Calculated properties

ωB97M-V/SMD//B3LYP-D4 predicts that the aqueous cleavage of the Si-H bond of Si(CH3)3-H (a cluster model of hydrogen-rich SiC or SiCO) by F⁻ (with 3 extra explicit water molecules and 1 M etchant, via an associative route other than the lowest route identified) (remark: this method missed its lab check) has a free energy of activation ΔG_act (25 °C, max. rise from reactants or any prior minimum) of 116.7 kJ/mol.